Computed values

The recoil ejection of Ge from the surface of clean Ge(100)-p(2×2) buckled-dimer surface after addition of 3.1 O atoms per nm² (kick along the outward normal to the Ge atom, which has 1 Ge-Ge and 3 Ge-O bonds to the surface and is outermost, 1.28 nm² cell at 0 K) was studied in r2SCAN molecular dynamics (remark: not checked against measurements; may be off, as the trajectory didn't conserve energy well), where its residual outward E_trans of escaped GeO (est., E_recoil = 4.322 eV) equals 0.01 eV.